First-principles data

short-circuited VN(001)/KNbO3(001)/VN(001) heterostructure with KNbO3 in the tetragonal P4mm phase, 17 cation planes thick, ending in KO, rock-salt VN strained to fit the film, started as one domain, polarity named as it started, planes counted from the interface that the polarization points away from by r2SCAN+rVV10 (remark: not checked against measurements; the film split into two opposed domains, so its polarization and field are only means) → avg. cation Bader charge, cation plane no. 1 0.81 e, avg. cation Bader charge, cation plane no. 2 2.72 e, avg. cation Bader charge, cation plane no. 3 0.83 e, avg. cation Bader charge, cation plane no. 4 2.80 e, avg. cation Bader charge, cation plane no. 5 0.83 e, avg. cation Bader charge, cation plane no. 6 2.82 e
reaction Ir(CH2CH)(C2H4)(acac)* → Ir(CH2CH)(acac)* + C2H4* on Ir(100), acac: acetylacetonate by rev-vdW-DF2 (remark: this method puts whole depositions too far uphill) → ΔrE for separately adsorbed species -0.13 eV
atomic fluorine occupying a subsurface interstice of aluminum/cobalt-terminated CoAl(110), fluorine overlayer of 10.3 atoms/nm² (7 per cell), most loosely bound atom at its most stable interstitial site 2.15–4.3 Å deep, others left adsorbed by rev-vdW-DF2 → maximum host displacement Δr_max due to all F atoms in the cell 0.51 Å, host-lattice strain energy per cell due to all F atoms 2.68 eV
rhombohedral LaAlO3, calcium–hafnium complex (Ca_La–Hf_Al), charge 0, atom: Hf with 6 O at 2.00 to 2.04 Å, part of the defect by PBEsol ΔSCF on r2SCAN geometries (remark: such values missed their lab check, which had only other elements; the frozen core may make Hf's shifts 10 to 20% too large) → ΔEB(Hf 4f) relative to Hf_Al (q = +1) -0.14 eV
amorphous In-Ga-Zn-O (In:Ga:Zn = 3:1:1), O atom (bonded to 4 In; 3.61 Å from the defect) at an O vacancy (charge 0; the missing O was bonded to 2 In and 2 Zn; nearest metals In at 1.6 Å, In at 1.8 Å, Zn at 2.3 Å, Zn at 2.5 Å and Zn at 3.2 Å) by LAK on r2SCAN geometries (remark: such values missed their lab check; a learned potential made the glass; includes a lasting rearrangement of the glass) → electric quadrupole coupling constant C_Q of the O-17 nucleus -3.10 MHz
(000-1) face of 4H-SiC with one H on each top C atom, after adsorbing 12.2 H atoms per nm², removal of one surface atom as SiH4(g), cell area 0.98 nm² by r2SCAN+rVV10 (remark: not checked against measurements; a rebuilt layer, which a real surface needn't reach; an upper bound; on the hexagonally stacked one of this polytype's two terraces) → minimum removal energy over the sites sampled, any ligands coming from the surface 3.85 eV
single Sb atom adsorbed at an A-type, square-microfaceted step of Re(0001) by GGA-PBEsol → step attachment energy at the ascending step edge, relative to the terrace (negative if bound to the step) -1.159 eV
gaseous Sc(NH2)(OiPr)2⁻, doublet, anion of: amidodiisopropoxoscandium by ωB97X-D3(BJ) → internuclear separation R(Sc–N) 2.049 Å, center-to-ligand Sc-O separation 1.920 Å, N-Sc-O bond angle (min.) 111 °, max. bond angle N-Sc-O 112 °, θ(O–Sc–O) 116 °
gaseous Ir(CH3NC(CH3)NCH2)(CO)2 by ωB97X-D3(BJ) → μ 4.32 D
aqueous-phase reaction of HF2⁻/NH4⁺ with the low-k OSG model cluster Si(CH3)2(OH)–OSiH3 that breaks the Si–O bond, 1 M pre-complexed etchant, +3 explicit H2O, associative route by LC-ωPBE-D3(BJ)/SMD//B3LYP-D4 (remark: this method missed its lab check; the change with temperature is unreliable) → log10 of the pseudo-first-order Eyring rate constant per bond in s⁻¹ at 80 °C and 1 mol/L preassociated etchant 0.1
aqueous-phase germanium–oxygen bond cleavage by HCl in germanium modeled as the Ge(GeH3)3–OH cluster, adduct-free direct pathway, 1 M etchant as a preformed complex, 3 added explicit waters by ωB97M-V/C-PCM//B3LYP-D4 (remark: this method missed its lab check; the change with temperature is unreliable; a deeper minimum may come first, from which it would be higher) → log10 of the pseudo-first-order Eyring rate constant per bond in s⁻¹ at 80 °C and 1 mol/L preassociated etchant 7.0
oxygen interstitial close to the SiO2/Si3N4 interface, 5.8 Å inward from interface 1 in amorphous SiO2, bonded to 1 O + 1 Si at q = 0 and to 2 Si at q = -2 by HSE (remark: one site in one model; its depth differs with its charge; this method missed its lab check) → 17O isotropic hyperfine interaction at the main spin-bearing atom, charge state -1 -42.0 MHz
bare W(110), C atom (in C8H21N2Si; bonded to 3 H and C, and to W of the surface) of reacted SiH2(NEt2)2 (split into C8H21N2Si (on W) and H (on W)), coverage 0.67 per nm² by r2SCAN ΔSCF on r2SCAN+rVV10 geometries (remark: not checked against measurements; other products may be lower) → core-level C 1s binding-energy shift (relative to C bonded to 3 H and C in gaseous SiH2(NEt2)2, after adding the adsorbate-free surface's work function) -0.16 eV, initial-state part of the C 1s shift (relative to C bonded to 3 H and C in gaseous SiH2(NEt2)2, after adding the adsorbate-free surface's work function) 2.62 eV, final-state (screening) part of the C 1s shift (relative to C bonded to 3 H and C in gaseous SiH2(NEt2)2, after adding the adsorbate-free surface's work function) -2.78 eV
O interstitial near the HfO2/GaN(0001) interface, 5.4 Å into the GaN from interface 2, the N face, (000-1), of GaN against HfO2, bonded to 4 Ga at charge +2, bonded to 2 Ga + 1 N at charge 0, Fermi level at the VBM of GaN, against O2 molecules by r²SCAN (remark: one site in one model; includes a wider rearrangement of the stack; the defect moves or rebonds away from this site; not checked against measurements) → defect formation energy in charge state +2 -0.23 eV, defect formation energy in charge state +1 0.77 eV
fluorinated rutile SnO2(110) (9.3 F/nm²), reaction Sn* + 4 F* + 3 Htfac(g) → Sn vacancy + SnF(tfac)3(g) + 3 HF(g) (tfac = trifluoroacetylacetonate) at a top Sn atom (originally bonded to 5 O and 1 F), cell area 1.29 nm² by r2SCAN+rVV10 (remark: this method missed its lab check on which materials etch; sensitive to the slab's thickness) → overall reaction energy per atom removed 5.51 eV
tetragonal (P42/nmc) Hf0.75Zr0.25O2 with Gd on 6.25% of the cation sites and compensating vacancies on 1.56% of the O sites, stress-free, one quasi-random Hf23Zr7Gd2O63 cell by LDA (remark: not checked against measurements) → shortest edge length of the pseudo-cubic unit cell 5.033 Å, intermediate axis length of the pseudocubic unit cell 5.056 Å, longest edge of the pseudocubic cell 5.078 Å